First-principles data

rhombohedral PdPtSi$_{4}$ in R$\bar{3}$m, (11$\bar{2}$0) surface, film 6.1 angstroms in thickness; LDA (remark: doubtful: it includes the strain energy of another functional's geometry); surface energy: 1.37 J/m²
cubic Ba$_{2}$PoMnO$_{6}$ in Fm$\bar{3}$m, (110) surface, film 11.6 angstroms in thickness; r²SCAN+rVV10 (remark: not the ground state; doubtful: it includes the strain energy of another functional's geometry); surface energy: 1.35 J/m²
MgPdGa in Pnma, (010) surface, 4.2 Å film; PET-MAD-S 1.6 (machine-learned potential); surface energy: 1.21 J/m²
rhombohedral ordered Cd$_{0.8}$Zn$_{0.2}$S in R3m, (11$\bar{2}$0) surface, film 6.1 angstroms in thickness; GGA-PBEsol; surface energy: 0.45 J/m²
MoCoGa in F-43m, (110) surface, 5.9 Å film; r²SCAN+rVV10; surface energy: 2.97 J/m²
rhombohedral VMgN$_{2}$ in R$\bar{3}$m, (11$\bar{2}$0) surface, film 5.8 angstroms in thickness; r²SCAN+D3(BJ)-ATM (remark: doubtful: it includes the strain energy of another functional's geometry); surface energy: 2.31 J/m²
trigonal GaBNP in P3m1, (11$\bar{2}$0) surface, film 6.4 angstroms in thickness; r²SCAN; surface energy: 1.09 J/m²
CuCd2GaS4 in Cm, (010) surface, 3.9 Å film; HSE; surface energy: 0.24 J/m²
cubic SnNiRhHf in F$\bar{4}$3m, (110) surface, film 4.5 angstroms in thickness; SevenNet-0 (machine-learned potential); surface energy: 1.04 J/m²
tetragonal BiBaS$_{2}$F in P4/nmm, (100) surface, film 10.3 angstroms in thickness; HISS (remark: doubtful: it includes the strain energy of another functional's geometry); surface energy: 0.56 J/m²
orthorhombic calcium iridate (CaIrO$_{3}$) in Pnma, (001) surface, film 10.5 angstroms in thickness; HISS (remark: doubtful: it includes the strain energy of another functional's geometry); surface energy: 1.79 J/m²
Ni3Sn-type La3Al in P63/mmc, (0001) surface, 5.4 Å film; WC (remark: doubtful: it includes the strain energy of another functional's geometry); surface energy: 0.96 J/m²
trigonal SrSbAsO$_{6}$ in P312, (11$\bar{2}$0) surface, film 10.2 angstroms in thickness; GGA-PBEsol; surface energy: 1.03 J/m²
monoclinic FeAsSe in P2$_{1}$/c, (010) surface, film 8.7 angstroms in thickness; r²SCAN+rVV10 (remark: doubtful: it includes the strain energy of another functional's geometry); surface energy: 1.38 J/m²
rhombohedral PtY$_{2}$Te in R$\bar{3}$m, (10$\bar{1}$0) surface, film 10.6 angstroms in thickness; HISS (remark: doubtful: it includes the strain energy of another functional's geometry); surface energy: 1.09 J/m²
tetragonal Nb$_{4}$TiGe$_{3}$ in I4/mcm, (101) surface, film 9.0 angstroms in thickness; r²SCAN; surface energy: 1.92 J/m²
tetragonal In$_{6}$Ni$_{4}$La in I$\bar{4}$2m, (001) surface, film 4.7 angstroms in thickness; r²SCAN; surface energy: 1.21 J/m²
tetragonal InTl$_{4}$Br$_{5}$ in I4/m, (100) surface, film 15.5 angstroms in thickness; GGA-PBEsol; surface energy: 0.11 J/m²
tetragonal Zn$_{5}$Sc$_{4}$Sr in P4/mmm, (101) surface, film 10.0 angstroms in thickness; r²SCAN+SOC (remark: doubtful: it includes the strain energy of another functional's geometry); surface energy: 1.38 J/m²
scheelite-type europium(II) molybdate, (001) surface, film 8.6 angstroms in thickness; r²SCAN; surface energy: 0.59 J/m²
monoclinic AlCu$_{4}$WTi$_{2}$ in P2$_{1}$/m, (001) surface, film 11.3 angstroms in thickness; rev-vdW-DF2 (remark: doubtful: it includes the strain energy of another functional's geometry); surface energy: 2.16 J/m²
tetragonal AlAgRuTi in I$\bar{4}$m2, (100) surface, film 5.6 angstroms in thickness; r²SCAN+rVV10; surface energy: 2.15 J/m²
tetragonal Ni$_{2}$YLa$_{2}$B$_{2}$N$_{3}$ in I4/mmm, (100) surface, film 3.6 angstroms in thickness; GGA-PBEsol; surface energy: 1.56 J/m²
orthorhombic Y$_{4}$CN in Imma, (110) surface, film 10.0 angstroms in thickness; LDA (remark: doubtful: it includes the strain energy of another functional's geometry); surface energy: 1.21 J/m²